First-principles data

Compound	System	Method	Remark	Quadrupole coupling eQVzz/h of ⁹¹Zr [MHz]
m-ZrO2	point defect Os_Zr, charge -1, spin 1/2, about C1 symmetry, nucleus: Zr with 7 O at 2.04 to 2.29 Å, 3.34 Å from the atom with the most spin	PBEsol on HSE06 geometries	not checked against measurements	-25.7